AlSb (No. 216), Mo_{i} by DD-RSH-CAM (remark: a lower state may be missing; this method missed its lab check) → minimum stable charge q_min 0.00 e
rutile MgF2 (P42/mnm), Cl on F's site by DD-RSH-CAM (remark: a further charge may be stable) → minimum stable charge q_min 0.00 e
cubic Y2O3 (Ia-3), interstitial Ru by DD-RSH-CAM (remark: a lower state may be missing; a further charge may be stable; this method missed its lab check) → minimum stable charge q_min -2 e
ferroelectric orthorhombic HfO2, Ti_{Hf} by r2SCAN with HSE06 band edges (remark: this method missed its lab check) → minimum stable charge q_min -2 e
monoclinic ZrO2, Ar_{i} by DD-RSH-CAM (remark: the carriers may be the host's own; a lower state may be missing; a charge may not be stable; a further charge may be stable; this method missed its lab check) → minimum stable charge q_min -1 e
cubic InP (No. 216), W_{i} by HSE06 hybrid DFT (remark: a lower state may be missing; a further charge may be stable; this method missed its lab check) → minimum stable charge q_min 0.00 e
rutile TiO2, Ar_{i} by HSE06 hybrid DFT (remark: the carriers may be the host's own; a lower state may be missing; this method missed its lab check) → minimum stable charge q_min 0.00 e
2H-WSe2 (No. 194), Mn_{W} by HSE06 hybrid DFT (remark: a charge may not be stable; this method missed its lab check) → minimum stable charge q_min -2 e
2H-MoSe2 (No. 194), C_{Mo} by HSE06 hybrid DFT (remark: a charge may not be stable) → minimum stable charge q_min -2 e
beta-Si3N4, B_{N}, at the 2c position, 3 × Si at ⟨d⟩ = 1.73 Å by HSE06 hybrid DFT → minimum stable charge q_min -2 e
CuAu-ordered GaAlAs2 (No. 115), Ru_{Al}, atomically ordered alloy by r2SCAN with HSE06 band edges (remark: a charge may not be stable) → minimum stable charge q_min -2 e
beta-MoSi2 (P6222), Cl on Si's site by r2SCAN with HSE06 band edges (remark: a charge may not be stable; a further charge may be stable; this method missed its lab check) → minimum stable charge q_min -3 e
w-InN, Fe_{In} by r2SCAN with HSE06 band edges (remark: this method missed its lab check) → minimum stable charge q_min 0.00 e
HfZrO4 (P21), interstitial As, an ordered alloy by DD-RSH-CAM (remark: a lower state may be missing; the guest may have taken a host atom's site; this method missed its lab check) → minimum stable charge q_min -3 e
hexagonal GeO2, Mo_{i} by r2SCAN with HSE06 band edges (remark: a lower state may be missing) → minimum stable charge q_min -2 e
sapphire (Al2O3), Pd_{i} by HSE06 hybrid DFT (remark: a further charge may be stable; a lower state may be missing; this method missed its lab check) → minimum stable charge q_min -2 e
orthorhombic Ta3N5, Ru_{Ta}, site 8f (6 × N, mean bond length 2.09 Å) by r2SCAN with HSE06 band edges (remark: a charge may not be stable; a further charge may be stable) → minimum stable charge q_min -3 e
tetragonal PbTiO3 (No. 99), Cr_{i} by HSE06 hybrid DFT (remark: a lower state may be missing; a further charge may be stable; this method missed its lab check) → minimum stable charge q_min 0.00 e
β-Ga2O3, Pt_{Ga}, at the 4i position with 6 O nearest neighbours at 2.00 Å on average by DD-RSH-CAM (remark: a lower state may be missing; a further charge may be stable) → minimum stable charge q_min -1 e
Cu2O (Pn-3m), Sn on Cu's site by HSE06 hybrid DFT (remark: a charge may not be stable) → minimum stable charge q_min -1 e
ScAl7N8 (No. 8), As_{i}, atomically ordered alloy by r2SCAN with HSE06 band edges (remark: a lower state may be missing; the guest may have taken a host atom's site) → minimum stable charge q_min -3 e
Ge4Se3S (No. 2), C_{Ge}, chemically ordered alloy, 2i site, 3 Se neighbors, mean bond length 2.55 Å by DD-RSH-CAM → minimum stable charge q_min 0.00 e
cubic BAs (F-43m), interstitial Cr by HSE06 hybrid DFT (remark: a lower state may be missing; this method missed its lab check) → minimum stable charge q_min 0.00 e
cristobalite-like GeSe2 (No. 122), Ti_{Ge} by DD-RSH-CAM (remark: a charge may not be stable; a further charge may be stable; this method missed its lab check) → minimum stable charge q_min -2 e
zinc-blende SiC, P_{i} by HSE06 hybrid DFT (remark: a lower state may be missing; this method missed its lab check) → minimum stable charge q_min 0.00 e
rhombohedral YOF (No. 166), B_{F} by r2SCAN with HSE06 band edges (remark: a charge may not be stable; the carriers may be the host's own) → minimum stable charge q_min -4 e
cubic ZnSe, As_{Zn} by DD-RSH-CAM → minimum stable charge q_min -1 e
cubic SrTiO3 (Pm-3m), Co on Ti's site by HSE06 hybrid DFT (remark: this method missed its lab check) → minimum stable charge q_min -2 e
α-quartz SiO2, Bi_{Si} by r2SCAN with HSE06 band edges (remark: a charge may not be stable; a further charge may be stable; this method missed its lab check) → minimum stable charge q_min -3 e
HfSiO4 (I41/amd), interstitial Al by HSE06 hybrid DFT (remark: a lower state may be missing; the guest may have taken a host atom's site; the carriers may be the host's own; a charge may not be stable; this method missed its lab check) → minimum stable charge q_min -3 e
ZnTe (F-43m), interstitial C by DD-RSH-CAM (remark: a lower state may be missing; this method missed its lab check) → minimum stable charge q_min -2 e
zinc-blende GeSi, Cu_{Si} by r2SCAN with HSE06 band edges (remark: a charge may not be stable; a further charge may be stable; this method missed its lab check) → minimum stable charge q_min -2 e